PBEsol+D3(BJ) gives Al2SeS (P-6m2) (+4.5% biaxial strain in the (0001) plane, other dimensions held) (remark: doubtful) a m_e* of 0.69 m₀. LAK gives HfWO5 (I4mm, #107) a m_e* of 0.50 m₀.